amorphous Ga-Zn oxide (Ga:Zn = 1:5), O atom (bonded to 4 Zn; 3.34 Å from the defect) at an O vacancy holding two H (charge 0; as two H on metals; the missing O was bonded to 1 Ga and 3 Zn; nearest metals Zn at 1.6 Å, Ga at 2.0 Å, Zn at 2.2 Å, Zn at 2.3 Å and Ga at 3.3 Å) / LAK on r2SCAN geometries (remark: such values missed their lab check; a learned potential made the glass) / ¹⁷O quadrupolar coupling constant C_Q: 1.95 MHz
Pd2Si [P-62m], free-standing 1.25 nm thick (0001) film, 7 atomic layers, both faces Pd/Si-terminated and cut 1.75 Å above the next Pd/Si layer / r²SCAN (remark: this method missed its lab check on elements' work functions) / WF: 4.46 eV
outward diffusion of N at the Ru(10-10) surface, the most weakly bound atom of an adsorbed layer of 4.3 N atoms/nm² (3 per cell), with the others left on the surface, from its most stable site up to 2.15 Å deep to that on the surface / rev-vdW-DF2 + harmonic transition-state theory (remark: not checked against measurements) / decimal logarithm of the rate constant k in reciprocal seconds at 200 °C: 12.3 / decimal logarithm of the rate constant k in reciprocal seconds at 300 °C: 12.4 / decimal logarithm of the rate constant k in reciprocal seconds at 400 °C: 12.5
amorphous In-Ga-Zn-O (In:Ga:Zn = 3:1:2), In atom (bonded to 4 O; 3.01 Å from the defect) at an O vacancy with one H 4.4 Å away (charge -1; as H on metal; the missing O was bonded to 3 In; the metals nearest to the vacant site are In at 1.5 Å, In at 2.2 Å, Ga at 2.5 Å, In at 2.7 Å and In at 3.5 Å) / r²SCAN (remark: such values missed their lab check, which had only other elements; a learned potential made the glass; it may ionize in a larger cell; metals trap two of the electrons, and in HSE06 such forms are almost never as stable as charge +1; includes a lasting rearrangement of the glass) / ¹¹⁵In NQCC (C_Q): 242 MHz / EFG asymmetry parameter η: 0.16
6-layer MoS2 slab with layer registry AbA BcB CaC AbA BcB AbA, anions in capitals, stacking sequence read from the bottom up, capital letters denote anions / LDA (remark: not checked against measurements) / atom-averaged electrostatic potential of layer 2 minus that of layer 1 (counting from the bottom): -68.9 mV / atom-averaged electrostatic potential of layer 3 minus that of layer 2 (counting from the bottom): -83.3 mV / atom-averaged electrostatic potential of layer 4 minus that of layer 3 (counting from the bottom): -83.2 mV / atom-averaged electrostatic potential of layer 5 minus that of layer 4 (counting from the bottom): -80.6 mV / atom-averaged electrostatic potential of layer 6 minus that of layer 5 (counting from the bottom): 66.3 mV
wurtzite aluminum nitride [P63mc], substitutional S impurity at the N site next to a substitutional Ga impurity at the Al site (S(N)–Ga(Al)), charge 0, spin 1/2, about Cs symmetry, nucleus: S with 3 Al at 2.21 to 2.25 Å and 1 Ga at 2.36 Å, part of the defect, 2.36 Å from the atom with the most spin / PBEsol on HSE06 geometries / e²Qq/h of ³³S: -0.95 MHz / site spin magnetisation (Voronoi-cell integration): -0.002 electrons
CHCCHCCHO* → CHCCHCCO* + H* on Rh(100) / harmonic transition-state theory on rev-vdW-DF2 (remark: this method missed its lab check on barriers) / decadic logarithm of the forward rate coefficient in s⁻¹ at 200 °C: 5.8 / decadic logarithm of the forward rate coefficient in s⁻¹ at 300 °C: 7.2 / decadic logarithm of the forward rate coefficient in s⁻¹ at 400 °C: 8.3 / log10 of the backward rate constant in site⁻¹ s⁻¹ at 300 °C and unit coverages: 5.2
ferroelectric o-phase (Pca21) HfO2 (111) layer between two grounded Ru (0001) contacts, 10 cation planes thick, hcp Ru strained to fit the film, abrupt single-domain model, polarization counted from cubic fluorite, at the interface that the polarization points away from / r2SCAN+rVV10 (remark: not checked against measurements) / film–electrode spacing, measured from the outermost cations to the first electrode plane: 2.90 Å / buckling of the interfacial electrode plane: 0.14 Å / σ_Bader (electrode half next to the interface): 1.28 e/nm² / mean QTAIM charge of the outermost O atoms in the film: -1.24 e / maximum protrusion of film oxygen beyond the film's outermost cations: 0.98 Å
Si-Si bond oxidation of SiH(OSiH3)(SiH3)-SiH3 (cluster model of silicon's native oxide) by H2O2 with HCl in aqueous solution, 3 extra waters included explicitly, relative to the preassociated etchant at 1 M, single-step oxidation path / ωB97M-V/SMD//B3LYP-D4 (remark: this method missed its lab check) / electronic energy ΔE of the prereaction complex referenced to the free reactants: -26.9 kJ/mol / electronic energy of the transition state relative to the separated reactants (2 Si-O bonds form, Si-Si breaks, O-O breaks and 2 H transfers): 62.7 kJ/mol / electronic energy of the post-reaction complex with respect to the separated reactants: -564.6 kJ/mol
amorphous Nb2O5, reaction Nb-O + CH3OH → Nb-OCH3 + H-O of one molecule with one Nb-O bond, at one 1.8 Å bond picked for a low product, with the attacked Nb bonded to 5 O, and the leaving O to 2 Nb at an angle of 142° to the bond / PBE0-D3(BJ) on r2SCAN+rVV10 geometries (remark: a learned potential made the glass) / computed band gap Eg at Γ of the pristine host (no molecule present): 5.09 eV / computed cell bandgap at the Γ point with the molecule adjacent, prior to reaction: 4.90 eV
aqueous Si(GeH3)(OH)2-GeH3 + HF2⁻ reaction (Si–Ge cleavage, SiGe cluster model), with 2 extra explicit water molecules and 1 M etchant, via an associative route / ωB97M-V/SMD//B3LYP-D4 (remark: this method missed its lab check; ωB97M-V's barriers for Ge and SiGe are far above those from measured etch rates) / Gibbs free energy barrier at 25 °C (largest rise from the reactants or any preceding minimum): 46.6 kJ/mol / log10 of the Eyring rate constant per bond (s⁻¹) at 25 °C and 1 M etchant: 4.6 / base-10 logarithm of the second-order rate constant per bond in L/(mol·s) from the Eyring equation at 25 °C and infinite dilution: 4.6
gas-phase dissociative electron attachment e⁻ + V(NtBu)Cl3 → VCl3 + NtBu⁻ / ωB97M-V//ωB97X-D3(BJ) (remark: not checked against measurements; the double hybrid and the other functionals disagree) / thermochemical threshold at 0 K: 3.17 eV
tin (Sn) [I41/amd], β-Sn structure, shear on the (010) plane in the [001] direction, all other stress components relaxed / r²SCAN / E_strain at shear strain γ = 7.9%: 12.8 meV atom⁻¹ / E_strain at shear strain γ = 8.8%: 14.6 meV atom⁻¹ / E_strain at shear strain γ = 10.5%: 17.6 meV atom⁻¹
amorphous InGaZnO4 (cooled at 3 K/ps), O atom (bonded to 2 In and 2 Ga; 3.37 Å from the defect) at an O vacancy holding two H (charge 0; as two H on metals; the missing O was bonded to 2 In and 2 Zn; nearest metals In at 2.0 Å, Zn at 2.0 Å, Zn at 2.2 Å, In at 2.7 Å and Ga at 3.3 Å) / r²SCAN (remark: not checked against measurements; a learned potential made the glass; with the core hole its sign may differ) / initial-state O 1s core-level binding energy shift relative to the O average in the defect-free film: 0.78 eV / change in the atom's initial-state O 1s binding energy on introducing the defect: 0.05 eV
amorphous In-Ga-Zn-O (In:Ga:Zn = 1:2:1), O atom (bonded to 3 Ga; 3.58 Å from the defect) at an O vacancy (charge +2; the missing O was bonded to 1 In, 1 Ga and 1 Zn; nearest metals Zn at 2.5 Å, In at 2.8 Å, Ga at 2.9 Å, Ga at 3.2 Å and Zn at 3.3 Å) / r²SCAN (remark: not checked against measurements; a learned potential made the glass; without the cell's charged background, about 0.2 eV higher per unit of positive charge; with the core hole its sign may differ) / initial-state O 1s core-level binding energy shift relative to the O average in the defect-free film: 0.30 eV / change in the atom's initial-state O 1s binding energy on introducing the defect: -0.13 eV
AlClI2* → AlI2* + Cl* step on Al-terminated D0₂₃-ZrAl3(110) / optB88-vdW//rev-vdW-DF2 (remark: the same calculation in rev-vdW-DF2 missed its lab check) / intrinsic activation energy of the surface step, from the adsorbed reactant: 0.09 eV / energy of the activated complex relative to the reactant in the gas phase: -2.38 eV